{"formula": "reaction RuCp2* → Ru(cyclo[CCHCHCHCH])(Cp)* + H* on Ru(0001) precovered with 1.9 (Cp) per nm²", "case": "in-plane cell area 1.59 nm²", "xc": "rev-vdW-DF2", "C-H distance in the transition state (breaking bond) [Å]": 1.48, "magnitude of the transition state's imaginary frequency (rigid slab) [cm-1]": 730, "net Bader charge on the adsorbate in the transition state [e]": -0.21, "zero-point correction to the forward barrier [eV]": -0.20}
{"formula": "CH2CHO(ads) → CH2CO(ads) + H(ads) on the Mo(110) surface", "xc": "rev-vdW-DF2", "C-H distance in the transition state (breaking bond) [Å]": 1.57, "magnitude of the transition state's imaginary frequency (rigid slab) [cm-1]": 947, "net Bader charge on the adsorbate in the transition state [e]": -1.19, "zero-point correction to the forward barrier [eV]": -0.14}
{"formula": "CHF2(ads) → CF2(ads) + H(ads) on the Rh(111) surface", "xc": "rev-vdW-DF2", "C-H distance in the transition state (breaking bond) [Å]": 1.35, "magnitude of the transition state's imaginary frequency (rigid slab) [cm-1]": 174, "net Bader charge on the adsorbate in the transition state [e]": -0.27, "zero-point correction to the forward barrier [eV]": -0.12}